Crystal, Symmetry, Functional, Remark, E_form [eV/atom]
Mn6Fe6Ga2AsP, I-42m, DFT-PBE, doubtful: it includes the strain energy of another functional's geometry, -0.08